Computed values

Within optB88-vdW//rev-vdW-DF2, the reaction Nb(CH3)3Cl2* + Si* → Nb(CH3)3Cl* + SiCl* on Si-terminated NbSi2(10-12) (remark: the same calculation in rev-vdW-DF2 missed its lab check; the saddle has no imaginary mode on a rigid slab) is found to have an activation barrier from reactants adsorbed at infinite separation of 0.64 eV.